Calculated properties

## triclinic Ru2Al11Pb (P1), pair in the middle configuration
HSEsol+SOC results
remark: doubtful: it includes the strain energy of another functional's geometry
energy of the pair relative to the two isolated defects: -0.134 eV